Calculated properties

Crystal  Space group  Case  Theory  Remark  Result
monoclinic HfO2  P21/c  Sr on Hf's site  DFT-HSE06  the host may rearrange around Sr_Hf(0)  total magnetic moment in charge state 0 0 μB
HfZrO4  Pc, No. 7  Y(Hf)-Y(Hf), ordered mixed crystal  DFT-HSE06  -  total magnetic moment in charge state 0 0 μB; total magnetic moment in charge state -2 0 μB
β-Si3N4  P63/m  C on Si's site next to Mg on Si's site  DFT-HSE06  -  total magnetic moment in charge state 0 0 μB; total magnetic moment in charge state -1 1 μB; total magnetic moment in charge state -2 0 μB
beta-Ga2O3  -  In(Ga)-N(O)  DFT-HSE06  -  total magnetic moment in charge state +1 0 μB; total magnetic moment in charge state 0 1 μB; total magnetic moment in charge state -1 0 μB
rutile GeO2  -  As(Ge)-F(O)  DFT-HSE06  -  total magnetic moment in charge state +2 0 μB; total magnetic moment in charge state 0 0 μB
α-quartz SiO2  P3221  interstitial O  DFT-HSE06  -  total magnetic moment in charge state +1 1 μB; total magnetic moment in charge state 0 0 μB; total magnetic moment in charge state -1 1 μB; total magnetic moment in charge state -2 0 μB
2H-MoS2  P6_3/mmc, No. 194  C(S)-F(S)  DFT-HSE06  -  total magnetic moment in charge state 0 1 μB; total magnetic moment in charge state -1 0 μB; total magnetic moment in charge state -2 1 μB
4H-SiC  P6_3mc, No. 186  B(C)-Be(Si)  DFT-HSE06  B_C–Be_Si can rearrange into a lower defect  total magnetic moment in charge state -1 0 μB; total magnetic moment in charge state -2 1 μB; total magnetic moment in charge state -3 0 μB
zircon-type HfSiO4  -  P(Si)  DFT-HSE06  some electrons of P_Si(-3) may be the host's own  total magnetic moment in charge state -3 0 μB
cubic Y2O3  Ia-3, No. 206  F(O)-F(O)  DFT-HSE06  -  total magnetic moment in charge state +2 0 μB; total magnetic moment in charge state 0 0 μB; total magnetic moment in charge state -1 1 μB; total magnetic moment in charge state -2 2 μB
baddeleyite (ZrO2)  -  Si(Zr)-Ti(Zr)  DFT-HSE06  -  total magnetic moment in charge state +1 1 μB; total magnetic moment in charge state 0 0 μB; total magnetic moment in charge state -1 1 μB
sapphire (Al2O3)  -  C(O)-Zr(Al)  DFT-HSE06  C_O–Zr_Al(+7) has rearranged away from the named sites; C_O–Zr_Al(+7) may not be converged; the host may rearrange around C_O–Zr_Al(+7)  total magnetic moment in charge state +7 0 μB
bixbyite In2O3  -  H(i)-H(i)  DFT-HSE06  -  total magnetic moment in charge state +2 0 μB
wurtzite GaN  P6_3mc, No. 186  Sn(Ga)-N(i)  DFT-HSE06  -  total magnetic moment in charge state +2 2 μB; total magnetic moment in charge state +1 1 μB; total magnetic moment in charge state 0 0 μB
diamond cubic Si  Fd-3m, No. 227  Al(Si)-Sn(Si)  DFT-HSE06  Al_Si–Sn_Si(0) may not be converged  total magnetic moment in charge state 0 1 μB
wurtzite AlN  P6_3mc, No. 186  Li(Al)-Ti(Al)  DFT-HSE06  another spin is within 0.1 eV  total magnetic moment in charge state +1 2 μB
diamond-cubic Ge  Fd-3m, No. 227  Ga(Ge)-Ga(Ge)  DFT-HSE06  -  total magnetic moment in charge state -2 0 μB
zircon-type ZrSiO4  -  La(Zr)-N(O)  DFT-HSE06  La_Zr–N_O(+3) may not be converged; the host may rearrange around La_Zr–N_O(+3)  total magnetic moment in charge state +3 1 μB
zinc-blende CdTe  -  F(Te)  DFT-HSE06  -  total magnetic moment in charge state +1 0 μB; total magnetic moment in charge state -1 0 μB